Computed values

| Compound | Space group | System | Theory | Remark | Result |
|---|---|---|---|---|---|
| 4H-SiC | P63mc | B on C's site next to Si on C's site, 4H polytype, charge +1, C1 symmetry, atom: the defect's B, with 4 Si as neighbours | r2SCAN meta-GGA | - | highest single-atom vibrational wavenumber with all other atoms frozen 794 cm⁻¹; Einstein wavenumber along the intermediate principal axis (all other atoms fixed) 790 cm⁻¹; single-atom vibrational frequency in the softest direction with all other atoms frozen 486 cm⁻¹ |
| ordered Hf0.5Zr0.5O2 | Pc | N-for-O substitution, polar orthorhombic phase, Hf and Zr in alternate (001) planes, charge -1, at a 4-fold site of O, C1 symmetry, atom: the defect's N, with 2 Hf, 2 Zr and 3 O as neighbours | PBEsol at r2SCAN's lattice | - | highest single-atom vibrational wavenumber with all other atoms frozen 661 cm⁻¹ |
| alpha-Ge | - | C in an interstitial position, at the measured lattice, charge 0, Cs symmetry, atom: the defect's C, with 3 Ge as neighbours | r2SCAN meta-GGA | the ground state's spin is unsure | highest single-atom vibrational wavenumber with all other atoms frozen 708 cm⁻¹; Einstein wavenumber along the intermediate principal axis (all other atoms fixed) 706 cm⁻¹; single-atom vibrational frequency in the softest direction with all other atoms frozen 243 cm⁻¹ |
| wurtzite GaN | - | H in an interstitial position neighboring a Sn-for-Ga substitution, charge 0, Cs symmetry, atom: the defect's H, with 1 Sn and 2 Ga as neighbours | r2SCAN meta-GGA | - | highest single-atom vibrational wavenumber with all other atoms frozen 1703 cm⁻¹; Einstein wavenumber along the intermediate principal axis (all other atoms fixed) 1275 cm⁻¹; single-atom vibrational frequency in the softest direction with all other atoms frozen 1154 cm⁻¹ |
| InGaZnO4 | P2/m | Si-for-Ga substitution neighboring a Si-for-Ga substitution, Ga and Zn ordered in rows, charge +2, Ci but nearly C2h symmetry, atom: one of the defect's two Si, with 4 O as neighbours | r2SCAN meta-GGA | - | highest single-atom vibrational wavenumber with all other atoms frozen 669 cm⁻¹; Einstein wavenumber along the intermediate principal axis (all other atoms fixed) 634 cm⁻¹; single-atom vibrational frequency in the softest direction with all other atoms frozen 574 cm⁻¹ |
| periclase (MgO) | - | H in an interstitial position neighboring a N-for-O substitution, charge 0, C3v symmetry, atom: the defect's N, with 1 H and 6 Mg as neighbours | r2SCAN meta-GGA | - | highest single-atom vibrational wavenumber with all other atoms frozen 1011 cm⁻¹; Einstein wavenumber along the intermediate principal axis (all other atoms fixed) 509 cm⁻¹; single-atom vibrational frequency in the softest direction with all other atoms frozen 509 cm⁻¹ |
| alpha-quartz SiO2 | P3221 | Zr on Si's site next to interstitial O, charge -2, C1 symmetry, atom: the defect's O, with 1 Si and 1 Zr as neighbours | PBEsol at r2SCAN's lattice | further local modes may be missing | highest single-atom vibrational wavenumber with all other atoms frozen 787 cm⁻¹ |
| monoclinic HfO2 | P21/c | F-for-O substitution, charge +1, at a 3-fold site of O, C1 symmetry, atom: the defect's F, with 3 Hf and 2 O as neighbours | PBEsol at r2SCAN's lattice | - | highest single-atom vibrational wavenumber with all other atoms frozen 457 cm⁻¹ |
| beta-Ga2O3 | C2/m | Ti-for-Ga substitution neighboring a C-for-O substitution, charge +1, at a 3-fold site of O and a 6-fold site of Ga, Cs symmetry, atom: the defect's C, with 1 O, 2 Ga and 1 Ti as neighbours | RPBE at r2SCAN's lattice | - | highest single-atom vibrational wavenumber with all other atoms frozen 732 cm⁻¹ |
| beta-Si3N4 | - | P-for-Si substitution neighboring a Hf-for-Si substitution, charge -3, C1 symmetry, atom: the defect's P, with 2 N as neighbours | RPBE at r2SCAN's lattice | further local modes may be missing | highest single-atom vibrational wavenumber with all other atoms frozen 395 cm⁻¹ |
| monoclinic ZrO2 | P21/c | interstitial O next to interstitial O, charge +2, C1 symmetry, atom: the defect's O with the shorter distance to its nearest O, with 2 O and 2 Zr as neighbours | r2SCAN meta-GGA | - | highest single-atom vibrational wavenumber with all other atoms frozen 645 cm⁻¹; Einstein wavenumber along the intermediate principal axis (all other atoms fixed) 520 cm⁻¹; single-atom vibrational frequency in the softest direction with all other atoms frozen 347 cm⁻¹ |
| wurtzite AlN | - | interstitial N neighboring H in an interstitial position, charge -2, Cs symmetry, atom: the defect's H, with 3 Al as neighbours | r2SCAN meta-GGA | - | highest single-atom vibrational wavenumber with all other atoms frozen 1796 cm⁻¹; Einstein wavenumber along the intermediate principal axis (all other atoms fixed) 1350 cm⁻¹; single-atom vibrational frequency in the softest direction with all other atoms frozen 1170 cm⁻¹ |
| diamond cubic Si | Fd-3m | Ga on Si's site next to interstitial C, charge 0, C2v symmetry, atom: the defect's C, with 2 Si and 1 Ga as neighbours | r2SCAN meta-GGA | - | highest single-atom vibrational wavenumber with all other atoms frozen 866 cm⁻¹; Einstein wavenumber along the intermediate principal axis (all other atoms fixed) 626 cm⁻¹; single-atom vibrational frequency in the softest direction with all other atoms frozen 271 cm⁻¹ |
| α-Al2O3 | - | Cu in an interstitial position neighboring a C-for-O substitution, charge -1, C1 symmetry, atom: the defect's C, with 4 Al and 1 Cu as neighbours | r2SCAN meta-GGA | - | highest single-atom vibrational wavenumber with all other atoms frozen 960 cm⁻¹; Einstein wavenumber along the intermediate principal axis (all other atoms fixed) 864 cm⁻¹; single-atom vibrational frequency in the softest direction with all other atoms frozen 686 cm⁻¹ |
| diamond (C) | - | substitutional O dopant neighboring a substitutional Mg dopant, charge -1, Cs symmetry, atom: the defect's O, with 2 C and 1 Mg as neighbours | PBEsol at r2SCAN's lattice | - | highest single-atom vibrational wavenumber with all other atoms frozen 861 cm⁻¹ |
| 2H-WSe2 | P63/mmc | O on Se's site, 2H polytype, at the measured lattice, charge 0, C3v symmetry, atom: the defect's O, with 3 W as neighbours | r2SCAN meta-GGA | - | highest single-atom vibrational wavenumber with all other atoms frozen 512 cm⁻¹; Einstein wavenumber along the intermediate principal axis (all other atoms fixed) 478 cm⁻¹; single-atom vibrational frequency in the softest direction with all other atoms frozen 475 cm⁻¹ |
| 2H-WS2 | P63/mmc | H in an interstitial position, 2H polytype, at the measured lattice, charge +1, D3h symmetry, atom: the defect's H, with 3 W as neighbours | r2SCAN meta-GGA | - | highest single-atom vibrational wavenumber with all other atoms frozen 1587 cm⁻¹; Einstein wavenumber along the intermediate principal axis (all other atoms fixed) 1576 cm⁻¹; single-atom vibrational frequency in the softest direction with all other atoms frozen 730 cm⁻¹ |